1. monoclinic Mn3Ga2O8 (C2/m): r2SCAN+U+rVV10 ρ 5.15 g/cm³, energy above the convex hull of competing phases 20 meV atom⁻¹
2. triclinic Ca11Cd(O2)6F12 (P1): DFT (r2SCAN) ρ 3.45 g/cm³, energy above the convex hull of competing phases 37 meV atom⁻¹, cohesive energy 4.96 eV atom⁻¹
3. triclinic AgHg3Cd8Se12 (P1): r2SCANh ρ 6.19 g/cm³, energy above the convex hull of competing phases 37 meV atom⁻¹
4. orthorhombic LiRhCu2 (Cmmm): DFT (r2SCAN) ρ 8.01 g/cm³, energy above the convex hull of competing phases 17 meV atom⁻¹, cohesive energy 3.78 eV atom⁻¹, density of states at the Fermi level 0.60 per eV per atom
5. trigonal Zn35MoO36 (P3m1): DFT (r2SCAN) ρ 5.71 g/cm³, energy above the convex hull of competing phases 41 meV atom⁻¹, cohesive energy 3.81 eV atom⁻¹, density of states at the Fermi level 0.04 per eV per atom
6. tetragonal Th2In (I4/mcm): r2SCAN+rVV10 ρ 10.56 g/cm³, energy above the convex hull of competing phases 14 meV atom⁻¹, cohesive energy 5.39 eV atom⁻¹, density of states at the Fermi level 0.80 per eV per atom
7. trigonal MgBe2P2 (P-3m1): r2SCAN+rVV10 ρ 2.44 g/cm³, energy above the convex hull of competing phases -89 meV atom⁻¹, cohesive energy 3.92 eV atom⁻¹
8. orthorhombic Pd5Al2Si (Pnma), non-spin-polarized: DFT (r2SCAN) ρ 8.96 g/cm³, cohesive energy 4.81 eV atom⁻¹, density of states at the Fermi level 0.353 per eV per atom
9. cubic GdPt3 (Pm-3m): DFT (r2SCAN) ρ 17.64 g/cm³, energy above the convex hull of competing phases -24 meV atom⁻¹, cohesive energy 6.27 eV atom⁻¹, density of states at the Fermi level 0.69 per eV per atom
10. orthorhombic SrAu2 (Imma): DFT-LDA ρ 11.64 g/cm³, energy above the convex hull of competing phases -48 meV atom⁻¹, density of states at the Fermi level 0.29 per eV per atom
11. trigonal CaU2O6 (P-3m1): DFT (r2SCAN) ρ 8.64 g/cm³, energy above the convex hull of competing phases 14 meV atom⁻¹, cohesive energy 6.90 eV atom⁻¹
12. orthorhombic NbMoB3 (Cmcm): DFT (r2SCAN) ρ 7.61 g/cm³, energy above the convex hull of competing phases -6 meV atom⁻¹, cohesive energy 6.80 eV atom⁻¹, density of states at the Fermi level 0.33 per eV per atom
13. cubic Hf7MoO16 (Fm-3m): r2SCAN0 ρ 10.51 g/cm³, energy above the convex hull of competing phases 65 meV atom⁻¹
14. orthorhombic Dy2SbSe (Pmmn): DFT (r2SCAN) ρ 8.21 g/cm³, energy above the convex hull of competing phases 9 meV atom⁻¹, density of states at the Fermi level 0.32 per eV per atom
15. monoclinic AlSbI6 (C2/m): r2SCAN+rVV10 ρ 4.48 g/cm³, energy above the convex hull of competing phases 5 meV atom⁻¹, cohesive energy 2.45 eV atom⁻¹; vs experiment: AlSbI6 (monoclinic): density 4.39 g/cm³ (calculated from X-ray cell)
16. Ba3Ta4O12 (Im-3m): DFT (r2SCAN) ρ 8.33 g/cm³, energy above the convex hull of competing phases 26 meV atom⁻¹, cohesive energy 7.00 eV atom⁻¹, density of states at the Fermi level 0.18 per eV per atom